Simulation summary

Within r2SCAN+rVV10, the reaction Si-O + H2O → Si-OH + H-O of one molecule with one Si-O bond in amorphous Si36F8O68 representing fluorosilicate glass (SiOF) with 7 at.% F (at one 1.62 Å bond picked for a low transition state, with the attacked Si bonded to 1 F and 3 O, and the leaving O to 2 Si at an angle of 135° to the bond, in the product) (remark: the glass is a bond-switching model) is found to have a r(Si_attacked–O_leaving) of 2.85 angstrom, a Si···O separation of the attacked centre and the guest molecule's O of 1.60 angstrom, a distance d(O–H) between the molecule's O and the H being transferred of 3.50 angstrom and a distance d(O–H) between the leaving and transferred atoms of 0.97 angstrom.

Within RPBE//rev-vdW-DF2, the reaction Ru(C6H6)* → Ru* + C6H6* on Ru/Si-terminated CsCl-type RuSi(110) (remark: this method puts whole depositions too far uphill) is found to have a ΔE_rxn (species adsorbed separately) of 2.06 eV.

intact Zn–O bond near the amorphous Al2O3/amorphous InGaZn4O7 interface (0.2 Å into the amorphous Al2O3 from interface 1, total charge 0, reaction: among the atoms of Zn-O + HF, a step that breaks Zn-O, O-H, O-Al, Al-O, Al-O, Al-O, Al-O and F-H and forms Ga-O, O-Al, O-Al, O-Al, Al-O, Al-F, Al-O, Al-O, Al-O, Al-F, Al-O and O-H) was studied in r2SCAN+rVV10 (remark: one path at one site in one model; an end point may not be fully relaxed; the products have a lower arrangement; not checked against measurements), where its final-state energy relative to the isolated neutral site and gas-phase HF equals -0.49 eV.

Within r2SCAN ΔSCF on r2SCAN+rVV10 geometries, a surface Ir atom (bonded to 9 Ir, and to Cl and W of the adsorbate; 0.2 Å above the adsorbate-free surface's top heavy atom; one of 2 alike) beside reacted WCl6 (split into Cl5W (on Ir) and Cl (on Ir)) on bare Ir(111) surface (coverage 0.98 × 10¹⁴ cm⁻²) (remark: its lab check passed, but had no case like this; other products may be lower) is found to have a binding energy of the Ir 4f7/2 photoemission line (zero at the Fermi level, calibrated using one measured line) of 60.61 eV, an E_B(Ir 4f7/2) − E_B(substrate Ir 4f7/2) of -0.20 eV, a ΔBE_initial(Ir 4f7/2) vs. substrate peak of -0.25 eV and a screening component of the substrate-referenced iridium 4f7/2 binding-energy shift of 0.05 eV.

Within RPBE, Cl substituting for Mo at the coincidence interface of tetragonal MoSi2(110) with Si-terminated 3C-SiC(111) (areal solute density 1/0.71 nm⁻², commensurate 4:9 surface cells, θ = 0.1°, ε(SiC) = -2%, -2.3%) (remark: the same calculation in r2SCAN missed its lab check; an idealized interface, with no sites tried inside the SiC; includes a transfer of charge that parted faces wouldn't have) is found to have a Rice-Wang change in work of separation per solute atom, solute on the SiC fracture surface (negative if embrittling) of -4.05 eV.

Interstitial N (N_i) diffusion in cubic palladium (Pd) in Fm-3m was studied in RPBE on rescaled r2SCAN geometries (remark: the same calculation in r2SCAN missed its lab check on diffusivities; run without spin, though r2SCAN would give the crystal moments), where its 3D migration energy barrier E_m without zero-point correction equals 0.89 eV and its migration energy E_m for three-dimensional diffusion including r2SCAN ZPE equals 0.86 eV.

the gas-phase dissociative electron attachment e⁻ + ZnMe2(thf) → ZnMe(thf)⁻ (as loosely held pieces) + CH3 (thf: tetrahydrofuran) was studied in PBE0-D3(BJ)//ωB97X-D3(BJ) (remark: not checked against measurements), where its thermodynamic energy threshold E_thr at 0 K equals 2.29 eV.

Within HSE06, an extra Mo atom at an interstitial site inside free-standing Janus monolayer MoSSe in the 2H phase is found to have an equilibrium charge state at midgap of 0.00 e, a most positive thermodynamically stable charge of 1 e and a most negative thermodynamically stable charge of -1 e.

Interstitial Co in 4H-SiC in P63mc (net spin 1 μB at charge 0 and 0 μB at charge -1) was studied in HISS + one-dimensional multiphonon theory with HSE06 coupling (remark: one charge is never the lowest (negative U); other routes probably dominate; such values missed their lab check badly, and real capture can be far faster), where its σ_n(T = 300 K) for direct multiphonon capture of an electron at a defect of charge 0 equals 3.6e-18 cm².

An O atom (bonded to 4 In; 3.76 Å from the defect) at interstitial H (charge -1; as H on metal; nearest metals Zn at 1.6 Å, Zn at 1.7 Å, In at 3.0 Å, Zn at 3.3 Å and In at 3.4 Å) in amorphous In-Zn oxide (In:Zn = 2:1) was studied in LAK on r2SCAN geometries (remark: such values missed their lab check; a learned potential made the glass; usually not the lowest form at this charge), where its ¹⁷O quadrupolar coupling constant C_Q equals -1.26 MHz.

Within r2SCAN on r2SCAN+rVV10 geometries, a C atom (in C7H20NSi, which has no bond to the surface; bonded to 3 H and Si; C-Si 1.87 Å) of reacted SiMe3(NEt2) (turned into C7H20NSi (with H from the slab, with no bond to the surface)) on H/Ru(0001) (1 ML, fcc hollow) (coverage 0.99 × 10¹⁴ cm⁻²) (remark: other products may be lower) is found to have a Q_Bader of C (ground state) of -0.76 e.

Within HSE06, a missing Si atom in zinc-blende GeSi in F-43m (ordered-alloy cell, spin magnetization 2 μB with defect charge 0 and 3 μB with defect charge -1, defect charge 0 taken in a metastable atomic arrangement) (remark: the spin is unsure; such values missed their lab check) is found to have a full width at half maximum of the emission band at 0 K for electron capture at charge 0 of 0.10 eV and a full width at half maximum of the emission band at 0 K for hole capture at charge -1 of 0.05 eV.